Computed values

| crystal | symmetry | system | method | remark | result |
|---|---|---|---|---|---|
| MgCdSSe | Pm | (010) surface, 10.4 Å film | HSE12 | doubtful: it includes the strain energy of another functional's geometry | surface energy 0.45 J/m2 |
| BaZn3P3 | #223 | In_Zn defect, 1-in-12 replacement | DFT (LDA) | - | density of states within about 0.4 eV of the Fermi level 0.147 states/eV per atom |
| Mg2Zn2S3Te | P3m1 | neutral Mg vacancy (next to 1 S and 3 Te), 32-atom cell | hybrid DFT (HSE06) | doubtful | calculated widest gap near the Fermi level 0.913 eV; net spin moment of the cell 0.500 μB; largest spin moment on one atom 0.138 μB |
| ScHfNi | - | (001)-cut slab, around 8 Å in thickness, indices relative to the ordered structure's axes, outermost Sc exchanged for Si | hybrid DFT (HSE06) | - | calculated band gap 0.00 eV |
| primitive tetragonal YRh4B4 | - | Al_B defect, 1-in-16 replacement | DFT-PBEsol | - | density of states within about 0.4 eV of the Fermi level 0.402 states/eV per atom |
| Zn2CrAl3O8 | #166 | Cr_Zn^0 defect, cell size N_atoms = 28 | DFT (r2SCAN) | - | net spin moment of the cell 10 μB; largest spin moment on one atom 3.192 μB |
| (10-11)-oriented Fe2Sb3 surface | #167 | d_slab = 7.8 Å | PBEsol+DMFT | - | largest lasting moment of a d shell in the paramagnet 1.902 μB; largest instantaneous moment of a d shell 2.348 μB; mass enhancement of the quasiparticles 2.994 |
| (100)-oriented TaGeSb surface | #129 | d_slab = 7.4 Å | DFT (LDA) | doubtful: it includes the strain energy of another functional's geometry | surface energy 1.80 J/m2 |
| Ga5As3Se3 | #25 | - | DFT-PBEsol | - | bulk modulus 47 GPa |
| Ni3V2O8 | Cmce | Pd substituting for Ni (site 1 of 2), 1 in 6 | DFT (r2SCAN) | - | largest spin moment on one atom 1.648 μB |
| Y2PtTe | R3m | (11-20) surface, 12.4 Å film | DFT (r2SCAN) | - | mean distance to the nearest neighbour 2.845 Å; distance between the film's outermost nuclei 10.92 Å; shortest distance between two atoms 2.677 Å |
| Re3SnS4Te4 | R3m | Se substituting for S (next to 3 Re), 1 in 16 | hybrid DFT (HSE06) | doubtful: it includes the strain energy of another functional's geometry | substitution energy 0.29 eV |